First-principles data

According to HSE06, a sheet of rhombohedral Sb₂Se₂Te in R3m, #160 (3-layer stack) (remark: doubtful) has an electron affinity χ of 5.57 eV.
At the PBE+D3(BJ) level, Sn replacing Sb (SnSb) (site 3 of 3) in rhombohedral BiSb₃Se₂Te₄ in R3m, #160 (16.7% Sn-doped) shows a cell length a of 4.202 Å, a lattice parameter c of 58.69 Å, a ⟨d⟩ from the doped site to its 6 NNs of 3.001 Å and a ΔV_atom/V_atom of -0.721 %.